[r2SCAN] CuAgZn2 [P4/mmm], (100) surface plane, a half layer of Zn termination above CuAg: surface formation energy = 1.36 J m-2